First-principles data

| formula | symmetry | case | method | remark | result |
|---|---|---|---|---|---|
| LaB6 | Pm-3m | at a pressure of 10 GPa | DFT-LDA | - | average DOS within approximately ±0.2 eV of the Fermi level 0.121 states/eV per atom |
| Pb2OF5 | C2/m | - | SevenNet-0 (machine-learned potential) | - | lowest optical phonon frequency at Γ (imaginary shown as negative) 30.19 cm⁻¹ |
| Fe2VTi | P4/mmm | biaxial ε_∥ = -1%, (001) plane | MACE-MPA-0 (machine-learned potential) | - | strain-induced change in total energy 1.977 meV/atom; mean biaxial stress (tension positive) -2.574 GPa |
| HfCrAgS4 | P2/m | -0.8% [100] uniaxial strain | HSE03 | - | theoretical energy band gap 0.93 eV |
| CuCsS2 | Cmcm | - | GGA-PBEsol | - | mass density 3.188 g cm⁻³; average nearest-neighbor distance 2.503 angstrom; unit-cell edge length a 6.078 angstrom; b 13.42 angstrom; unit-cell parameter c 6.654 angstrom; mean S-site bond distance (CN = 2) 2.188 angstrom |
| orthorhombic TiBaO3 | - | -1.5% [010] uniaxial strain | rigid-ion Morse (force field) | doubtful | strain-induced change in total energy 2.156 meV/atom; uniaxial stress σ (positive in tension) -3.637 GPa |
| AlGaIn2O6 | R3 | - | GGA-PBE | - | Debye temperature from elastic constants 526.6 K |
| Al2NP | P3m1 | - | r2SCAN+D3(BJ) | - | E_f -0.65 eV per atom |